BaYAgSe3 (Cmcm), (110) surface, 4.0 Å film by r2SCAN+rVV10 → electron affinity χ 3.5 eV
Ra2CaSeO6 (Fm-3m), (110) surface, 8.8 Å film by PBEsol → calculated band gap 1.6 eV
BGa4InP6 (P1) by r2SCAN → unit cell dimension a 3.806 angstrom, cell parameter along the b axis 6.615 angstrom, unit-cell edge length c 10.10 angstrom
Al3GaIr2Zr2 (Cm) by r2SCAN → electronic DOS in a window of about ±0.4 eV centered on the Fermi energy 0.457 states/eV per atom, excess enthalpy over a mechanical mixture of Cmcm ZrIrGa2 and Cmcm ZrIrAl2 -2.826 meV per atom
Hf2N4TiZr(11-20) surface (R-3m), film 7.9 angstroms in thickness by PBEsol → electronic DOS in a window of about ±0.2 eV centered on the Fermi energy 0.558 states/eV per atom
Ag2GeK2S4(001) surface (Fddd), film 10.4 angstroms in thickness by HSE12s → ionization potential 5.6 eV
Zr2Ti3C5 (R-3m) by HISS → electronic DOS in a window of about ±0.4 eV centered on the Fermi energy 0.090 states/eV per atom
Hf5InRu4(110) surface (P4/mmm), film 9.0 angstroms in thickness by HSE06 → workfunction 4.4 eV
AlInTe3 (P2_1/c) by r2SCAN → hole effective mass (harmonic mean over directions) 0.687 m_e
BeSe8 (P1), distant pair by rev-vdW-DF2 (remark: doubtful) → unit cell dimension a 7.313 angstrom
BaPdIn (P213) by r2SCAN → formation enthalpy -0.7 eV/atom
Cu3AsSe4 (I-42m), Co substituting for As, 1 in 4 by r2SCAN → substitution energy -0.3 eV
AuCuMn2Zr12 (Cmmm) by PBEsol → formation enthalpy -0.1 eV/atom
α-Ga2O3 (R-3c), Fe replacing Ga, 1 in every 16 substituted by HSE06 → calculated largest energy gap near the Fermi level 4.124 eV, calculated occupied-unoccupied gap 4.124 eV, net magnetic moment of the simulation cell (spin only) 5 μ_B, largest local spin magnetic moment μ_spin 4.137 μ_B; vs lab value: undoped Ga2O3 (α, corundum, R-3c): band gap = 5.1 eV
Co5FeMn (P2/m) by MACE-MPA-0 (machine-learned potential) → excess enthalpy over a mechanical mixture of R-3m Mn2Co5 and R-3m Fe2Co5 -6.412 meV per atom
Cr4ScTa (F-43m) by mBEEF → electronic DOS in a window of about ±0.4 eV centered on the Fermi energy 0.656 states/eV per atom
AsCaPt (P-6m2) by PBEsol → V/N 21 Å^3/atom
Fr8HfZrTe8 (Amm2) by r2SCAN → hole effective mass (harmonic mean over directions) 1.563 m_e, excess enthalpy over a mechanical mixture of I-42m Fr4HfTe4 and I-42m Fr4ZrTe4 0.025 meV per atom
NbS2Se2Sn (C2/m), two-dimensional structure, 1 monolayer by HSE06+D3(BJ) → calculated band gap 0.0 eV
AlGa3In2Se6 (Cm) by rev-vdW-DF2 → hole effective mass (harmonic mean over directions) 2.110 m_e, excess enthalpy over a mechanical mixture of C2/m InGa2Se3 and C2/m InAl2Se3 -2.783 meV per atom
MgCdSSe (Pmc21), (010) surface, 7.2 Å film by PBEsol+D3 → electron affinity χ 3.9 eV
AsGa2In3Sb4 (C2), Ge replacing Ga (site 2 of 2), 1 in every 6 substituted by r2SCAN (remark: doubtful) → substitution energy 1.1 eV
Hf3PtCu2Zn3 (P-62m), Cd substituting for Zn, 16.7% Cd by PBEsol → electronic DOS in a window of about ±0.4 eV centered on the Fermi energy 0.680 states/eV per atom
O5SiSr3 (I4/mcm), K replacing Sr (8-fold site), 1 in every 12 substituted by TASK → net magnetic moment of the simulation cell (spin only) 1 μ_B, largest local spin magnetic moment μ_spin 0.290 μ_B